compound	case	method	remark	mean cation–N bond length for 3-coordinate N on the negatively polarized surface [angstrom]	mean atoms-in-molecules (AIM) charge per N atom bonded to 3 cations at the negative (P−) polar face [e]	average M–(μ_3-NH) bond length at the P− surface [angstrom]	mean q_Bader of NH bound to 3 cations (P− surface) [e]
free-standing wz-GaN(0001) (bulk space group P6_3mc, thickness of 4 cation layers)	2×2 supercell, 3 OH⁻ adsorbed on the positive surface and as many H⁺ on the negative surface per 35 Å² cell	r²SCAN+rVV10	not checked against measurements	1.88	-1.60	1.96	-1.10
free-standing wz-AlN(0001) (bulk space group P6_3mc, thickness of 6 cation layers)	2×2 supercell, 2 NH₂⁻ adsorbed on the positive surface and as many H⁺ on the negative surface per 33 Å² cell	r²SCAN+rVV10	not checked against measurements	1.79	-2.35	1.89	-1.63